Task: estimate the PBEsol+U result for HfNa2O3 in C2/c, monoclinic (remark: doubtful).
Answer: hole mass (harmonic mean over directions) 2.829 m_e

Q: What does DFT-LDA give for HgNa2SiS2Se2 in Fmm2, orthorhombic (remark: doubtful)?
A: The hole mass (harmonic mean over directions) is 0.916 m_e.

Q: What does GGA-PBEsol give for MgLiNaS2 in P3m1, trigonal (remark: doubtful)?
A: The hole mass (harmonic mean over directions) is 1.000 m_e.

Task: estimate the GGA-PBEsol result for CdMgRb2F6 in Fm-3m, cubic (remark: doubtful: two programs disagree under PBEsol).
Answer: hole mass (harmonic mean over directions) 8.252 m_e

Task: estimate the AM05 result for Nb2BaO6 in C2/m, monoclinic (remark: doubtful).
Answer: hole mass (harmonic mean over directions) 1.357 m_e

Task: estimate the optB88-vdW result for Be2Cd2Se3Te in Pm.
Answer: hole mass (harmonic mean over directions) 0.260 m_e

Q: What does r2SCAN+D4 give for LuCdNO in Pmma, orthorhombic?
A: The hole mass (harmonic mean over directions) is 0.693 m_e.

Q: What does r²SCAN give for Sn3Ba2O8 in C2/m, monoclinic?
A: The hole mass (harmonic mean over directions) is 2.165 m_e.